DFT results

Formula, Symmetry, measured, Method, Computed minimum direct band gap [eV]
PbMgSSe, R3m, -, BLYP, 2.131
rock-salt potassium chloride, -, "band gap = 8.7 eV (single crystal, direct)", GW (G0W0 from PBEsol), 8.037